Simulation summary

DFT (LDA) gives Cs4GaVP4 (No. 23) a lattice parameter along the a axis of 5.935 Å, a b-axis lattice constant of 7.472 Å, a cell parameter along the c axis of 13.88 Å, a density of 4.189 g/cm³ and a mean nearest-neighbour (NN) spacing of 2.701 Å.

DFT (LDA) gives Ta2VC3 (Immm) (-1.5% biaxial strain in the (100) plane) a lattice parameter along the a axis of 3.088 Å, a b-axis lattice constant of 4.267 Å, a cell parameter along the c axis of 9.012 Å, a density of 12.56 g/cm³, a mean nearest-neighbour (NN) spacing of 2.128 Å and a minimum first-shell distance around Ta of 2.134 Å.

DFT-PBE predicts that Mg2CdPI2Cl (No. 123) (-1% strain applied along the [001] axis) has a lattice parameter along the a axis of 5.692 Å, a cell parameter along the c axis of 5.792 Å, a density of 4.259 g/cm³, a mean nearest-neighbour (NN) spacing of 2.846 Å, a minimum first-shell distance around Cl of 2.846 Å and a longest Cl–X distance (X = first-shell neighbor) of 2.846 Å.

DFT-PBE predicts that VMo2Si6 (No. 69) has a lattice parameter along the a axis of 4.523 Å, a b-axis lattice constant of 7.855 Å, a cell parameter along the c axis of 13.54 Å, a density of 5.678 g/cm³, a mean nearest-neighbour (NN) spacing of 2.589 Å and a minimum first-shell distance around V of 2.579 Å.

DFT-PBEsol predicts that LiLaMo2O8 (No. 82) (4 GPa) has a lattice parameter along the a axis of 5.197 Å, a cell parameter along the c axis of 11.05 Å, a density of 5.184 g/cm³ and a mean nearest-neighbour (NN) spacing of 1.879 Å.

DFT-PBEsol gives LaCu2AlO4 (No. 12) (10 GPa) a lattice parameter along the a axis of 11.21 Å, a b-axis lattice constant of 3.123 Å, a cell parameter along the c axis of 5.832 Å, a density of 5.851 g/cm³ and a mean nearest-neighbour (NN) spacing of 1.863 Å.

DFT-PBE gives TiZr2NbSi4 (Pmmm) a lattice parameter along the a axis of 3.760 Å, a b-axis lattice constant of 4.664 Å, a cell parameter along the c axis of 7.611 Å, a density of 5.419 g/cm³ and a mean nearest-neighbour (NN) spacing of 2.642 Å.

DFT-PBE predicts that Cd3S2Se (No. 156) has a lattice parameter along the a axis of 4.256 Å, a cell parameter along the c axis of 10.44 Å, a density of 4.871 g/cm³, a mean nearest-neighbour (NN) spacing of 2.586 Å, a minimum first-shell distance around S of 2.565 Å and a longest S–X distance (X = first-shell neighbor) of 2.588 Å.

r²SCAN+D3(BJ) predicts that W3MoSe2Te6 (No. 6) (biaxial ε_∥ = -3%, (001) plane) has a lattice parameter along the a axis of 5.963 Å, a b-axis lattice constant of 3.341 Å, a cell parameter along the c axis of 14.29 Å, a density of 9.162 g/cm³, a mean nearest-neighbour (NN) spacing of 2.661 Å and a minimum first-shell distance around Te of 2.688 Å.

DFT-PBEsol gives Ge3Si (R3m) (-0.75% biaxial strain in the (0001) plane) a lattice parameter along the a axis of 3.933 Å, a cell parameter along the c axis of 19.46 Å, a density of 4.701 g/cm³, a mean nearest-neighbour (NN) spacing of 2.405 Å, a minimum first-shell distance around Si of 2.395 Å and a longest Si–X distance (X = first-shell neighbor) of 2.403 Å.

DFT-PBEsol predicts that shandite-type Pd3Pb2S2 has a lattice parameter along the a axis of 5.939 Å, a cell parameter along the c axis of 13.82 Å, a density of 9.412 g/cm³, a mean nearest-neighbour (NN) spacing of 2.501 Å, a minimum first-shell distance around Pd of 2.334 Å and a longest Pd–X distance (X = first-shell neighbor) of 2.334 Å. In the lab, Pd3Pb2S2 (laflammeite, monoclinic) shows a density of 9.41 g/cm³ (natural mineral, calculated from X-ray cell).

DFT-PBEsol gives TiNb3Co8 (P-4m2) a lattice parameter along the a axis of 4.676 Å, a cell parameter along the c axis of 6.613 Å, a density of 9.164 g/cm³ and a mean nearest-neighbour (NN) spacing of 2.459 Å.